Relaxed structures from a DFT study of these cases:
- ZrCl4 adsorbed on a full inhibitor layer of aniline (bound by aniline + OH* → C6H6N* + H2O; 4.2 per nm²) on amorphous HfO2 with 6.7 OH per nm²
- the reaction O-H* + ZrCl4 → O-ZrCl3* + HCl at a full inhibitor layer of aniline (bound by aniline + OH* → C6H6N* + H2O; 4.2 per nm²) on amorphous HfO2 with 6.7 OH per nm²
- the reaction [C6H6N]* + ZrCl4 → Cl* + [C6H6N]ZrCl3 at a full inhibitor layer of aniline (bound by aniline + OH* → C6H6N* + H2O; 4.2 per nm²) on amorphous HfO2 with 6.7 OH per nm²
- ZrCl4 adsorbed on a full inhibitor layer of aniline (bound by aniline + OH* → C6H6N* + H2O; 4.2 per nm²), less one molecule per cell, on amorphous HfO2 with 6.7 OH per nm²
- the reaction O-H* + ZrCl4 → O-ZrCl3* + HCl at a full inhibitor layer of aniline (bound by aniline + OH* → C6H6N* + H2O; 4.2 per nm²), less one molecule per cell, on amorphous HfO2 with 6.7 OH per nm²
- the reaction [C6H6N]* + ZrCl4 → Cl* + [C6H6N]ZrCl3 at a full inhibitor layer of aniline (bound by aniline + OH* → C6H6N* + H2O; 4.2 per nm²), less one molecule per cell, on amorphous HfO2 with 6.7 OH per nm²

They can include metastable forms and reference structures, such as a clean host or a free molecule. Learned potentials proposed many of the starting structures, and made any amorphous part.

A slab (C30Cl4H39Hf28N5O58Zr), relaxed in r2SCAN+rVV10 with the first 49 atoms held:
165
Lattice="11.0452 0 0 -0.3012 10.8186 0 0 0 32.5" pbc="T T F"
H 3.936 6.808 6
O 4.147 7.473 6.655
H 0.503 1.544 7.021
H 2.618 3.776 7.005
O 1.034 0.885 7.479
O 1.971 3.436 7.627
H 6.892 8.544 7.691
O 1.544 9.102 7.869
O 9.528 8.735 8.066
Hf 3.057 7.979 8.209
H 4.377 10.627 8.22
O 2.018 6.307 8.3
O 4.565 9.685 8.312
O 6.901 8.257 8.61
Hf -0.088 9.996 8.559
O 10.165 4.413 8.75
Hf 2.333 1.742 8.914
O 4.261 1.958 8.916
Hf 1.026 4.792 8.981
H 6.879 6.044 8.958
O 9.872 0.572 9.287
O 6.962 5.309 9.578
O 7.571 2.533 9.751
Hf 8.725 8.243 9.782
O 1.72 0.124 9.932
Hf 5.617 9.168 10.042
O 1.548 3.061 10.13
Hf 8.717 4.309 10.109
O 3.958 7.954 10.117
Hf 5.618 2.347 10.356
O 9.403 6.454 10.389
O 10.53 9.066 10.431
O 5.564 0.263 10.567
Hf 8.797 1.012 10.78
O 7.66 9.826 10.836
O 0.983 5.385 10.872
O 5.046 4.194 10.951
O 6.887 7.56 10.973
O 9.74 2.813 11.216
Hf 6.206 5.764 11.69
O 1.466 8.172 11.661
Hf 0.733 10.249 11.7
Hf -0.152 6.857 11.828
Hf 0.517 3.438 11.92
O 7.726 4.499 11.956
O 4.279 2.079 12.061
O 6.846 1.814 12.203
Hf 3.387 7.977 12.179
O 5.192 9.052 12.168
O 9.964 0.186 12.261
O 1.003 1.493 12.348
O 4.177 6.125 12.35
Hf 5.152 0.293 12.647
O 10.275 5.036 12.581
O 2.791 10.183 12.555
Hf 4.047 3.955 12.815
O 9.398 8.11 12.79
Hf 7.377 8.697 12.756
O 2.074 4.035 13.155
O 6.745 6.891 13.474
O 6.696 10.462 13.513
Hf 7.475 3.153 13.571
O 5.805 4.338 13.615
O 0.436 9.917 13.724
O 0.368 6.871 13.904
Hf 10.773 1.07 13.983
O -0.055 3.151 14.186
O 8.849 1.75 14.297
O 3.002 8.1 14.262
O 4.453 0.03 14.568
Hf 10.228 5.144 14.56
Hf 10.144 8.615 14.748
O 3.869 2.819 14.815
O 8.282 4.695 14.83
Hf 2.221 10.074 14.782
O 7.933 8.754 14.871
O 6.496 1.908 14.955
H 5.685 4.969 15.012
O 1.575 1.232 15.079
Hf 1.873 3.34 15.097
Hf 7.9 0.153 15.176
O 3.231 5.248 15.205
Hf 7.471 6.663 15.373
Hf 1.888 6.8 15.364
O 9.619 10.541 15.378
O 9.482 6.825 15.594
O 0.758 5.019 15.772
O 0.949 8.631 15.838
Hf 4.856 1.484 15.914
O 5.805 5.395 15.932
O 6.52 0.153 16.72
H 7.511 3.504 16.695
N 3.096 10.696 16.87
Hf 4.14 4.852 17.012
H 3.851 10.05 17.111
H 0.832 0.593 17.219
O 2.529 3.48 17.157
N 6.876 7.465 17.227
N 2.743 6.653 17.417
H 5.93 7.222 17.499
H 3.462 7.373 17.527
H 9.422 8.246 17.516
H 6.296 10.422 17.521
N 5.102 2.864 17.7
H 2.217 2.861 17.834
C 7.523 3.286 17.754
H 9.614 3.702 17.947
C 2.789 0.319 18.067
C 1.45 0.73 18.097
H 0.588 5.182 18.054
C 7.358 8.398 18.117
C 8.71 8.776 18.14
H 4.407 2.548 18.38
C 6.34 2.928 18.405
C 8.709 3.403 18.469
C 1.812 6.897 18.468
H 6.108 5.698 18.619
C 0.729 6.043 18.695
N 5.102 5.62 18.755
C 9.168 9.732 19.033
H 10.225 9.966 19.038
H 2.821 8.672 19.115
H 5.461 8.682 19.111
C 6.498 9.01 19.057
C 0.911 1.301 19.248
H 10.917 1.61 19.239
H 4.568 0.09 19.263
C 3.535 0.43 19.253
C 1.98 8.01 19.287
C -0.146 6.305 19.743
C 6.382 2.672 19.778
C 8.742 3.159 19.839
H 2.746 5.02 19.862
H 10.054 5.645 19.907
C 6.97 9.969 19.947
C 8.308 10.347 19.935
C 4.833 5.526 20.099
H 5.466 2.42 20.302
C 1.107 8.262 20.332
C 2.983 0.973 20.405
C 1.671 1.438 20.405
H 9.664 3.265 20.398
C 7.57 2.785 20.485
H 8.976 0.268 20.636
C 3.551 5.181 20.57
C 0.042 7.404 20.571
H 6.86 5.904 20.738
H 6.286 10.423 20.657
H 1.267 9.129 20.963
C 5.846 5.7 21.066
H 3.582 1.031 21.307
H 1.242 1.874 21.299
H 10.399 7.604 21.379
H 7.571 2.593 21.552
Cl 4.083 8.627 21.775
C 3.282 5.056 21.922
H 2.274 4.809 22.237
C 5.575 5.524 22.424
Cl 8.148 7.623 22.617
C 4.286 5.223 22.871
H 6.406 5.511 23.129
Zr 5.919 8.171 23.178
Cl 6.352 10.431 23.68
H 4.086 5.097 23.926
Cl 5.382 7.422 25.326

A slab (C30Cl4H39Hf28N5O58Zr), relaxed in r2SCAN+rVV10 with the first 49 atoms held:
165
Lattice="11.0452 0 0 -0.3012 10.8186 0 0 0 32.5" pbc="T T F"
H 3.936 6.808 6
O 4.147 7.473 6.655
H 0.503 1.544 7.021
H 2.618 3.776 7.005
O 1.034 0.885 7.479
O 1.971 3.436 7.627
H 6.892 8.544 7.691
O 1.544 9.102 7.869
O 9.528 8.735 8.066
Hf 3.057 7.979 8.209
H 4.377 10.627 8.22
O 2.018 6.307 8.3
O 4.565 9.685 8.312
O 6.901 8.257 8.61
Hf -0.088 9.996 8.559
O 10.165 4.413 8.75
Hf 2.333 1.742 8.914
O 4.261 1.958 8.916
Hf 1.026 4.792 8.981
H 6.879 6.044 8.958
O 9.872 0.572 9.287
O 6.962 5.309 9.578
O 7.571 2.533 9.751
Hf 8.725 8.243 9.782
O 1.72 0.124 9.932
Hf 5.617 9.168 10.042
O 1.548 3.061 10.13
Hf 8.717 4.309 10.109
O 3.958 7.954 10.117
Hf 5.618 2.347 10.356
O 9.403 6.454 10.389
O 10.53 9.066 10.431
O 5.564 0.263 10.567
Hf 8.797 1.012 10.78
O 7.66 9.826 10.836
O 0.983 5.385 10.872
O 5.046 4.194 10.951
O 6.887 7.56 10.973
O 9.74 2.813 11.216
Hf 6.206 5.764 11.69
O 1.466 8.172 11.661
Hf 0.733 10.249 11.7
Hf -0.152 6.857 11.828
Hf 0.517 3.438 11.92
O 7.726 4.499 11.956
O 4.279 2.079 12.061
O 6.846 1.814 12.203
Hf 3.387 7.977 12.179
O 5.192 9.052 12.168
O 9.957 0.189 12.266
O 0.998 1.492 12.348
O 4.18 6.126 12.35
Hf 5.154 0.294 12.648
O 10.277 5.035 12.582
O 2.789 10.183 12.55
Hf 4.046 3.957 12.818
O 9.397 8.11 12.796
Hf 7.378 8.691 12.758
O 2.074 4.028 13.153
O 6.758 6.885 13.48
O 6.703 10.459 13.506
Hf 7.474 3.154 13.568
O 5.807 4.34 13.617
O 0.431 9.92 13.722
O 0.368 6.866 13.903
Hf 10.773 1.071 13.985
O -0.054 3.153 14.19
O 8.848 1.759 14.305
O 3.002 8.101 14.259
O 4.457 0.026 14.561
Hf 10.239 5.146 14.564
O 3.873 2.823 14.814
O 8.288 4.714 14.816
Hf 10.15 8.616 14.753
Hf 2.223 10.072 14.773
O 6.485 1.895 14.947
O 7.923 8.746 14.891
H 5.704 4.991 14.99
O 1.578 1.232 15.07
Hf 1.874 3.338 15.099
Hf 7.894 0.158 15.17
O 3.229 5.253 15.183
Hf 7.496 6.662 15.382
Hf 1.895 6.797 15.363
O 9.611 10.539 15.384
O 9.501 6.83 15.614
O 0.76 5.013 15.793
O 0.941 8.633 15.829
Hf 4.843 1.482 15.919
O 5.82 5.419 15.914
H 7.589 3.36 16.585
O 6.517 0.137 16.715
N 3.084 10.673 16.847
Hf 4.168 4.845 16.988
O 2.582 3.437 17.138
H 3.828 10.022 17.11
H 0.776 0.42 17.197
N 6.946 7.403 17.306
N 2.78 6.711 17.38
H 3.559 7.373 17.419
H 5.995 7.126 17.535
H 6.265 10.399 17.51
N 5.185 2.876 17.666
C 7.609 3.272 17.66
H 9.704 3.699 17.784
H 9.45 8.28 17.768
H 2.156 2.976 17.874
C 2.761 0.334 18.022
C 1.403 0.675 18.041
H 0.447 5.583 18.031
C 7.334 8.349 18.206
C 8.799 3.478 18.346
C 8.674 8.781 18.336
H 4.496 2.607 18.373
C 6.426 3.006 18.354
C 1.967 7.028 18.502
C 0.767 6.347 18.73
N 5.006 5.586 18.758
H 6.021 5.65 18.774
H 5.358 8.567 19.044
C 0.867 1.36 19.128
H 10.863 1.633 19.115
C 6.375 8.948 19.063
H 4.566 0.297 19.189
C 3.52 0.591 19.175
H 3.278 8.571 19.21
C 9.013 9.781 19.227
H 10.052 10.072 19.315
C 2.357 8.027 19.392
H 2.682 4.524 19.572
C 8.838 3.424 19.736
C 6.475 2.93 19.75
C 0.012 6.638 19.859
C 6.714 9.978 19.92
H 10.126 6.109 20.029
C 8.04 10.414 20.019
C 4.521 5.547 20.063
C 1.65 1.677 20.233
C 2.975 1.254 20.266
H 5.561 2.761 20.31
H 9.763 3.606 20.271
C 7.665 3.147 20.431
C 3.288 4.953 20.366
H 8.576 0.524 20.535
C 1.604 8.309 20.519
H 5.946 10.45 20.521
C 0.434 7.603 20.766
H 6.233 6.516 20.905
H 3.588 1.458 21.138
H 1.228 2.215 21.072
C 5.27 6.072 21.123
H 1.935 9.079 21.207
H 7.667 3.118 21.514
C 2.806 4.932 21.666
H -0.144 7.802 21.656
H 1.835 4.495 21.866
Cl 8.188 7.608 22.078
Cl 10.761 0.039 22.376
C 4.796 6.032 22.424
C 3.554 5.469 22.709
Zr 8.392 9.836 22.792
Cl 6.862 0.498 22.977
H 5.402 6.446 23.222
H 3.179 5.446 23.723
Cl 8.664 9.393 25.063

A slab (C30Cl4H39Hf28N5O58Zr), relaxed in r2SCAN+rVV10 with the first 49 atoms held:
165
Lattice="11.0452 0 0 -0.3012 10.8186 0 0 0 32.5" pbc="T T F"
H 3.936 6.808 6
O 4.147 7.473 6.655
H 0.503 1.544 7.021
H 2.618 3.776 7.005
O 1.034 0.885 7.479
O 1.971 3.436 7.627
H 6.892 8.544 7.691
O 1.544 9.102 7.869
O 9.528 8.735 8.066
Hf 3.057 7.979 8.209
H 4.377 10.627 8.22
O 2.018 6.307 8.3
O 4.565 9.685 8.312
O 6.901 8.257 8.61
Hf -0.088 9.996 8.559
O 10.165 4.413 8.75
Hf 2.333 1.742 8.914
O 4.261 1.958 8.916
Hf 1.026 4.792 8.981
H 6.879 6.044 8.958
O 9.872 0.572 9.287
O 6.962 5.309 9.578
O 7.571 2.533 9.751
Hf 8.725 8.243 9.782
O 1.72 0.124 9.932
Hf 5.617 9.168 10.042
O 1.548 3.061 10.13
Hf 8.717 4.309 10.109
O 3.958 7.954 10.117
Hf 5.618 2.347 10.356
O 9.403 6.454 10.389
O 10.53 9.066 10.431
O 5.564 0.263 10.567
Hf 8.797 1.012 10.78
O 7.66 9.826 10.836
O 0.983 5.385 10.872
O 5.046 4.194 10.951
O 6.887 7.56 10.973
O 9.74 2.813 11.216
Hf 6.206 5.764 11.69
O 1.466 8.172 11.661
Hf 0.733 10.249 11.7
Hf -0.152 6.857 11.828
Hf 0.517 3.438 11.92
O 7.726 4.499 11.956
O 4.279 2.079 12.061
O 6.846 1.814 12.203
Hf 3.387 7.977 12.179
O 5.192 9.052 12.168
O 9.965 0.186 12.26
O 1.004 1.494 12.348
O 4.178 6.125 12.35
Hf 5.152 0.293 12.648
O 10.274 5.036 12.579
O 2.79 10.182 12.555
Hf 4.047 3.955 12.812
O 9.397 8.11 12.787
Hf 7.377 8.697 12.756
O 2.075 4.041 13.158
O 6.743 6.89 13.472
O 6.695 10.461 13.515
Hf 7.474 3.152 13.572
O 5.803 4.337 13.616
O 0.434 9.917 13.724
O 0.369 6.872 13.907
Hf 10.771 1.07 13.982
O -0.057 3.15 14.182
O 8.847 1.75 14.301
O 2.995 8.1 14.266
O 4.448 0.034 14.566
Hf 10.227 5.144 14.558
Hf 10.138 8.615 14.746
O 3.867 2.828 14.819
O 8.282 4.69 14.831
Hf 2.219 10.075 14.781
O 7.934 8.752 14.866
O 6.49 1.906 14.951
H 5.683 4.962 15.019
O 1.572 1.235 15.078
Hf 1.869 3.34 15.095
Hf 7.899 0.151 15.18
O 3.23 5.264 15.221
Hf 7.468 6.655 15.368
Hf 1.877 6.808 15.379
O 9.618 10.541 15.373
O 9.479 6.821 15.586
O 0.755 5.018 15.771
O 0.943 8.636 15.844
Hf 4.853 1.486 15.914
O 5.806 5.387 15.939
O 6.515 0.154 16.719
H 7.505 3.46 16.692
N 3.096 10.698 16.869
Hf 4.128 4.852 17.013
H 3.85 10.048 17.105
H 0.854 0.657 17.223
O 2.515 3.48 17.158
N 6.885 7.475 17.216
H 9.438 8.254 17.427
N 2.707 6.643 17.459
H 5.939 7.246 17.499
H 6.303 10.441 17.532
H 3.415 7.369 17.595
N 5.086 2.863 17.702
H 2.22 2.834 17.818
C 7.513 3.257 17.754
H 9.61 3.644 17.944
H 0.556 5.139 18.042
C 2.798 0.316 18.073
C 1.469 0.761 18.107
C 7.393 8.415 18.083
C 8.744 8.796 18.059
H 4.392 2.545 18.382
C 6.324 2.927 18.409
C 8.699 3.369 18.47
C 1.749 6.865 18.495
H 6.127 5.725 18.612
N 5.123 5.621 18.745
C 0.671 5.996 18.691
C 9.229 9.763 18.923
H 10.283 10.002 18.888
C 6.565 9.03 19.049
H 5.534 8.696 19.141
H 2.719 8.644 19.199
H 4.567 0.026 19.27
C 3.541 0.388 19.263
C 0.937 1.316 19.269
H 10.95 1.649 19.261
C 1.882 7.969 19.336
C 10.809 6.238 19.717
C 6.358 2.698 19.787
C 8.725 3.15 19.844
H 2.786 4.923 19.807
H 9.97 5.565 19.848
C 7.067 9.99 19.922
C 8.4 10.379 19.853
C 4.834 5.574 20.079
H 5.436 2.47 20.312
C 2.994 0.912 20.427
C 1.692 1.405 20.434
H 9.648 3.252 20.403
C 0.98 8.197 20.364
H 9.09 0.309 20.531
C 7.546 2.812 20.495
C 3.55 5.195 20.527
C -0.087 7.329 20.564
H 6.815 6.114 20.736
H 6.408 10.426 20.665
H 1.113 9.065 21.002
C 5.812 5.856 21.061
H 3.585 0.928 21.335
H 1.269 1.822 21.339
H 10.247 7.509 21.36
H 7.542 2.648 21.566
Cl 4.229 8.76 21.652
C 3.242 5.17 21.87
H 2.25 4.87 22.182
C 5.508 5.812 22.403
C 4.203 5.517 22.836
H 6.279 6.024 23.135
Zr 3.285 7.966 23.669
H 4.009 5.318 23.888
Cl 1.298 6.744 24.045
Cl 2.379 10.07 24.226
Cl 4.859 7.717 25.382

A slab (C30H39Hf28N5O58), relaxed in r2SCAN+rVV10 with the first 49 atoms held:
160
Lattice="11.0452 0 0 -0.3012 10.8186 0 0 0 32.5" pbc="T T F"
H 3.936 6.808 6
O 4.147 7.473 6.655
H 0.503 1.544 7.021
H 2.618 3.776 7.005
O 1.034 0.885 7.479
O 1.971 3.436 7.627
H 6.892 8.544 7.691
O 1.544 9.102 7.869
O 9.528 8.735 8.066
Hf 3.057 7.979 8.209
H 4.377 10.627 8.22
O 2.018 6.307 8.3
O 4.565 9.685 8.312
O 6.901 8.257 8.61
Hf -0.088 9.996 8.559
O 10.165 4.413 8.75
Hf 2.333 1.742 8.914
O 4.261 1.958 8.916
Hf 1.026 4.792 8.981
H 6.879 6.044 8.958
O 9.872 0.572 9.287
O 6.962 5.309 9.578
O 7.571 2.533 9.751
Hf 8.725 8.243 9.782
O 1.72 0.124 9.932
Hf 5.617 9.168 10.042
O 1.548 3.061 10.13
Hf 8.717 4.309 10.109
O 3.958 7.954 10.117
Hf 5.618 2.347 10.356
O 9.403 6.454 10.389
O 10.53 9.066 10.431
O 5.564 0.263 10.567
Hf 8.797 1.012 10.78
O 7.66 9.826 10.836
O 0.983 5.385 10.872
O 5.046 4.194 10.951
O 6.887 7.56 10.973
O 9.74 2.813 11.216
Hf 6.206 5.764 11.69
O 1.466 8.172 11.661
Hf 0.733 10.249 11.7
Hf -0.152 6.857 11.828
Hf 0.517 3.438 11.92
O 7.726 4.499 11.956
O 4.279 2.079 12.061
O 6.846 1.814 12.203
Hf 3.387 7.977 12.179
O 5.192 9.052 12.168
O 9.961 0.187 12.263
O 1.001 1.493 12.349
O 4.177 6.126 12.35
Hf 5.151 0.294 12.648
O 10.277 5.037 12.582
O 2.789 10.183 12.552
Hf 4.046 3.956 12.813
O 9.398 8.108 12.789
Hf 7.377 8.698 12.756
O 2.074 4.036 13.156
O 6.746 6.892 13.474
O 6.695 10.462 13.512
Hf 7.475 3.153 13.568
O 5.806 4.34 13.612
O 0.433 9.918 13.723
O 0.37 6.87 13.911
Hf 10.773 1.071 13.985
O -0.055 3.152 14.187
O 8.847 1.754 14.303
O 2.994 8.102 14.265
O 4.449 0.032 14.565
Hf 10.23 5.145 14.562
Hf 10.143 8.615 14.748
O 3.87 2.831 14.813
O 8.285 4.698 14.822
Hf 2.22 10.073 14.78
O 6.486 1.905 14.948
O 7.933 8.755 14.87
H 5.699 4.962 14.998
O 1.574 1.233 15.08
Hf 1.872 3.341 15.099
Hf 7.897 0.154 15.175
O 3.225 5.263 15.21
Hf 7.471 6.663 15.371
Hf 1.884 6.805 15.379
O 9.617 10.541 15.378
O 9.482 6.826 15.599
O 0.753 5.014 15.788
O 0.94 8.638 15.842
Hf 4.848 1.49 15.913
O 5.816 5.388 15.922
H 7.552 3.403 16.628
O 6.515 0.155 16.716
N 3.098 10.684 16.866
Hf 4.158 4.847 17.003
O 2.556 3.448 17.148
H 3.858 10.042 17.105
H 0.821 0.51 17.228
N 6.863 7.474 17.219
N 2.742 6.675 17.437
H 5.93 7.195 17.505
H 3.496 7.361 17.527
H 9.396 8.286 17.5
H 6.284 10.417 17.512
N 5.143 2.867 17.686
C 7.569 3.264 17.699
H 2.198 2.884 17.849
H 9.667 3.666 17.847
H 0.461 5.405 18
C 2.792 0.309 18.061
C 1.444 0.687 18.095
C 7.334 8.409 18.11
C 8.683 8.803 18.132
H 4.454 2.578 18.383
C 6.384 2.974 18.379
C 8.76 3.425 18.396
C 1.865 6.941 18.524
N 5.073 5.618 18.737
H 6.082 5.74 18.697
C 0.694 6.198 18.7
C 9.136 9.753 19.032
H 10.19 9.995 19.037
H 5.441 8.662 19.114
C 6.473 9.005 19.061
H 4.596 0.179 19.233
C 3.551 0.48 19.233
C 0.905 1.286 19.232
H 10.904 1.575 19.225
H 3.061 8.545 19.304
C 2.152 7.965 19.427
H 2.812 4.532 19.632
C 6.429 2.835 19.769
C 8.797 3.297 19.78
C -0.158 6.481 19.761
H 9.974 5.907 19.871
C 8.272 10.354 19.943
C 6.94 9.957 19.96
C 4.642 5.603 20.054
H 5.51 2.65 20.316
H 9.725 3.44 20.323
C 3.001 1.058 20.369
C 1.677 1.488 20.37
C 3.425 4.994 20.402
C 7.621 2.999 20.46
C 1.302 8.238 20.488
H 8.934 0.284 20.636
C 0.14 7.496 20.663
H 6.255 10.384 20.686
H 6.36 6.629 20.844
C 5.407 6.168 21.088
H 1.552 9.039 21.175
H 3.613 1.189 21.254
H 1.253 1.955 21.25
H 7.625 2.909 21.54
H 10.509 7.718 21.479
C 2.971 4.994 21.712
H 2.014 4.537 21.94
C 4.953 6.152 22.398
C 3.729 5.573 22.723
H 5.562 6.602 23.175
H 3.376 5.569 23.747

A slab (C30Cl4H39Hf28N5O58Zr), relaxed in r2SCAN+rVV10 with the first 49 atoms held:
165
Lattice="11.0452 0 0 -0.3012 10.8186 0 0 0 32.5" pbc="T T F"
H 3.936 6.808 6
O 4.147 7.473 6.655
H 0.503 1.544 7.021
H 2.618 3.776 7.005
O 1.034 0.885 7.479
O 1.971 3.436 7.627
H 6.892 8.544 7.691
O 1.544 9.102 7.869
O 9.528 8.735 8.066
Hf 3.057 7.979 8.209
H 4.377 10.627 8.22
O 2.018 6.307 8.3
O 4.565 9.685 8.312
O 6.901 8.257 8.61
Hf -0.088 9.996 8.559
O 10.165 4.413 8.75
Hf 2.333 1.742 8.914
O 4.261 1.958 8.916
Hf 1.026 4.792 8.981
H 6.879 6.044 8.958
O 9.872 0.572 9.287
O 6.962 5.309 9.578
O 7.571 2.533 9.751
Hf 8.725 8.243 9.782
O 1.72 0.124 9.932
Hf 5.617 9.168 10.042
O 1.548 3.061 10.13
Hf 8.717 4.309 10.109
O 3.958 7.954 10.117
Hf 5.618 2.347 10.356
O 9.403 6.454 10.389
O 10.53 9.066 10.431
O 5.564 0.263 10.567
Hf 8.797 1.012 10.78
O 7.66 9.826 10.836
O 0.983 5.385 10.872
O 5.046 4.194 10.951
O 6.887 7.56 10.973
O 9.74 2.813 11.216
Hf 6.206 5.764 11.69
O 1.466 8.172 11.661
Hf 0.733 10.249 11.7
Hf -0.152 6.857 11.828
Hf 0.517 3.438 11.92
O 7.726 4.499 11.956
O 4.279 2.079 12.061
O 6.846 1.814 12.203
Hf 3.387 7.977 12.179
O 5.192 9.052 12.168
O 9.968 0.178 12.258
O 0.991 1.484 12.337
O 4.156 6.11 12.329
O 2.808 10.159 12.547
Hf 5.161 0.301 12.638
O 10.275 5.036 12.58
Hf 4.013 3.998 12.73
O 9.406 8.09 12.773
Hf 7.365 8.688 12.767
O 2.096 3.872 13.212
O 6.707 6.88 13.482
O 6.674 10.459 13.523
Hf 7.433 3.127 13.62
O 5.719 4.244 13.629
O 0.452 9.915 13.707
O 0.423 6.802 13.916
Hf 10.792 1.082 13.985
O 8.857 1.741 14.222
O -0.043 3.176 14.199
O 3.058 8.106 14.268
O 4.395 0.238 14.514
Hf 10.173 5.121 14.561
O 8.234 4.718 14.748
Hf 10.158 8.602 14.713
Hf 2.245 10.118 14.747
O 7.923 8.75 14.845
O 1.654 1.207 15.045
H 5.628 4.949 15.015
O 6.561 1.899 15.106
Hf 7.938 0.152 15.156
Hf 1.867 3.308 15.226
O 3.101 5.19 15.171
O 9.635 10.519 15.322
O 3.877 2.881 15.44
Hf 7.426 6.656 15.406
Hf 1.948 6.855 15.359
O 9.452 6.84 15.521
O 0.932 8.629 15.813
O 5.752 5.359 15.927
O 0.604 5.052 15.978
Hf 4.959 1.319 16.127
H 4.105 9.635 16.649
O 6.308 10.813 16.74
N 3.348 10.316 16.754
Hf 4.1 4.571 16.987
H 8.999 9.005 17.001
Cl 10.573 2.191 17.138
N 6.779 7.518 17.223
O 2.194 3.74 17.369
N 2.811 6.67 17.418
H 6.458 10.226 17.493
H 0.096 6.914 17.564
H 5.994 7.021 17.636
H 3.673 7.195 17.58
H 1.368 0.445 17.711
H 7.296 2.799 17.698
Cl 9.022 4.999 17.885
N 4.645 2.5 17.953
Zr 0.363 4.319 17.996
C 8.568 8.996 17.988
C 2.948 10.314 18.108
C 7.409 8.239 18.225
H 3.725 2.289 18.346
H 6.241 5.309 18.373
C 2.032 0.07 18.481
C 0.609 6.814 18.52
N 5.262 5.228 18.641
C 2.022 6.828 18.582
C 6.982 2.447 18.677
H 10.091 10.274 18.745
H 4.757 9.399 18.833
C 5.629 2.263 18.955
C 9.197 9.716 18.992
C 3.798 9.829 19.105
H 8.977 2.375 19.447
C 6.914 8.249 19.546
H 9.802 7.006 19.586
C 7.93 2.222 19.67
C -0.166 6.99 19.68
C 1.689 0.163 19.824
C 2.604 7.01 19.839
H 6.035 7.659 19.781
H 3.681 7.039 19.913
H 3.144 4.375 20
C 5.2 5.009 20.012
H 0.747 0.622 20.101
C 5.248 1.848 20.23
Cl 0.574 3.707 20.316
C 8.705 9.698 20.289
H 4.195 1.722 20.448
H 7.263 5.489 20.393
C 3.442 9.916 20.442
C 4.011 4.579 20.618
C 7.558 8.955 20.553
C 6.317 5.202 20.841
C 2.236 10.494 20.814
C 7.544 1.822 20.941
C 0.441 7.155 20.908
C 1.829 7.164 20.975
H 9.2 10.252 21.076
C 6.195 1.63 21.215
H 4.126 9.54 21.196
H 7.151 8.923 21.558
H 8.288 1.667 21.712
H -0.158 7.29 21.8
H 2.328 7.295 21.928
H 1.954 10.573 21.857
H 0.101 2.233 22.016
C 3.921 4.398 21.987
H 5.874 1.332 22.207
C 6.228 5.006 22.21
H 2.981 4.067 22.416
C 5.029 4.614 22.8
H 7.111 5.15 22.823
Cl 10.954 1.389 22.977
H 4.965 4.464 23.871
